Cu substituting for Sc at the Σ5 (210)[001] symmetric tilt grain boundary in L12 Al3Sc, 2.68 solute atoms per nm² by r²SCAN -> shortest Cu-Al distance 2.52 Å, shortest Cu-Sc distance 2.83 Å, expansion normal to the boundary, relative to the clean one -0.10 Å
Cu-doped Σ7 (321)[-111] symmetric tilt grain boundary of fcc Al, substitutional at Al site, 0.84 solute atoms/nm² by r²SCAN -> shortest Cu-Al distance 2.49 Å, expansion normal to the boundary, relative to the clean one -0.06 Å